First-principles data

| Compound | Space group | Method | Result |
|---|---|---|---|
| UCdNAs | R-3m | HSE06 | magnetic moment 0.26 μB/atom |
| SrAuSi | P-6m2 | rev-vdW-DF2 | formation energy -0.67 eV/atom |